First-principles data

With DFT-PBEsol, we obtain for the band of the bend of OH bonded to Si (mixed with the Si-O stretch of OH bonded to Si; the lower in wavenumber of 2 such; 3 modes per cell) at the reacting site after the step O-H* + Hf(OiPr)4 → O-Hf(OiPr)3* + iPrOH on Q³ α-cristobalite SiO$_2$(101) surface (4.9 SiOH nm⁻²) (1.6 nm² cell) (remark: not checked against measurements; another conformer than in r2SCAN+rVV10; the product may have lower forms) an infrared intensity (per cell, field normal to the surface) of 64 km/mol. With DFT-PBEsol, we obtain for the band of the Ge-S stretch of S bonded to Ge and Hf (mixed with the Hf-S stretch of S bonded to Ge and Hf; one mode per cell) at the reacting site after the step S-H* + HfCl4 → S-HfCl3* + HCl on (SH + H)/Ge(100)-(2×1) with one pair on every dimer and all pairs oriented alike along the row (1.3 nm² cell) (remark: not checked against measurements; the product may have lower forms) an infrared intensity (per cell, field normal to the surface) of 14 km/mol. Calculations on the band of the antisymmetric Mo-C stretch of C bonded to Co, three Mo and O (mixed with the Co-C stretch of C bonded to Co, three Mo and O; the lower in wavenumber of 2 such; one mode per cell) at the reacting site after the step CoCp(CO)2 → Co(C5H5)(CO)* + CO* on clean Mo(110) surface (1.1 nm² cell) with r2SCAN+rVV10 (remark: not checked against measurements; the product may have lower forms) yield an infrared intensity (per cell, field normal to the surface) of 0.1 km/mol. Calculations on the band of the rock of SiH3 bonded to Si (2 modes per cell) at the reacting site after the step Si2H6(g) → Si2H5* + H* (at neighbouring atoms of two dimers in one row (bare Si and bare Ge)) on clean 2×1-reconstructed Si(001) surface (2.4 nm² cell) with DFT-PBEsol (remark: not checked against measurements; the product may have lower forms) yield an infrared intensity (per cell, field normal to the surface) of 3.3 km/mol. Calculations on the band of the Al-O stretch of O bonded to Al and two Zn (mixed with the skeletal bend at Zn bonded to four O; one mode per cell) at the reacting site before the step O-H* + O-AlCl2* → (O)2AlCl* + HCl (earlier: AlCl3 monomer binds at O-H and loses Cl as HCl) on amorphous InGaZnO$_4$ surface with 6.9 OH groups per nm² (1.2 nm² cell) with DFT-PBEsol (remark: not checked against measurements; one small patch, and a learned potential made the glass; other bonds also changed, which the equation doesn't show; rough, from few k-points) yield an infrared intensity (per cell, summed over both in-plane directions) of 380 km/mol. With r2SCAN+rVV10, we obtain for the band of the C-C stretch of CH3 bonded to C (mixed with the skeletal bend at C bonded to three C and Pt; skeletal bend at Pt bonded to seven C and two Ru; one mode per cell) at the reacting site after the step Pt(MeCp)Me3 → Pt(MeCp)Me2* + Me* on ruthenium(0001) carrying a quarter monolayer of oxygen in hcp hollows, (2×2) (1.0 nm² cell) (remark: not checked against measurements; the product may have lower forms) an infrared intensity (per cell, field normal to the surface) of 0.2 km/mol. Calculations on the band of the O-H stretch of hydrogen-bonded OH bonded to two Al (one mode per cell) at the reacting site after the step O-H* + SiH3(NSi2H6) → O-SiH3* + disilazane on hydroxylated α-Al$_2$O$_3$(0001) (15.3 bridging OH/nm²) (1.4 nm² cell) with DFT-PBEsol (remark: not checked against measurements; the product may have lower forms) yield an infrared intensity (per cell, field normal to the surface) of 61 km/mol. Calculations on the band of the torsion of NH2 bonded to Hf (mixed with the wag of NH2 bonded to Hf; one mode per cell) at the reacting site before the step N-HfCl(NH2)2* + NH3 → N-Hf(NH2)3* + HCl (earlier: HfCl4 binds at N-H and loses Cl as HCl, then NH3 replaces the grafted group's Cl with NH2, releasing HCl (twice)) on β-Si$_3$N$_4$(0001) functionalized with NH$_2$ at 6.0/nm² and NH at 6.0/nm² (1.5 nm² cell) with r2SCAN+rVV10 (remark: not checked against measurements; less sure, as it couples to atoms that were held) yield an infrared intensity (per cell, field normal to the surface) of 22 km/mol. Calculations on the band of the umbrella of CH3 bonded to Al and Hf (one mode per cell) at the reacting site after the step O-H* + AlMe3 → O-AlMe2* + CH4 on hydroxylated ($\bar{1}$11)-oriented monoclinic HfO$_2$ surface with 2.3 × 10¹⁴ terminal and 2.3 × 10¹⁴ bridging OH per cm² (1.3 nm² cell) with rev-vdW-DF2 (remark: not checked against measurements; the product may have lower forms) yield an infrared intensity (per cell, field normal to the surface) of 1.7 km/mol. Calculations on the band of the Ga-Cl stretch of Cl bonded to Ga (one mode per cell) at the reacting site after the step HfCl4 → HfCl3* + Cl* on bare GaN(10-10) (1.0 nm² cell) with DFT-PBEsol (remark: not checked against measurements; the product may have lower forms; less sure, as it couples to atoms that were held) yield an infrared intensity (per cell, field normal to the surface) of 1.8 km/mol. Calculations on the band of the bend of OH bonded to three La (the 2nd highest in wavenumber of 3 such; one mode per cell) at the reacting site before the step O-HfCl3* + H2O → O-HfCl2(OH)* + HCl (earlier: HfCl4 binds at O-H and loses Cl as HCl) on hexagonal La$_2$O$_3$(0001) hydroxylated to 10.0 OH groups per nm² (1.2 nm² cell) with r2SCAN+rVV10 (remark: not checked against measurements; one of several forms of this termination; less sure, as it couples to atoms that were held) yield an infrared intensity (per cell, field normal to the surface) of 5.0 km/mol.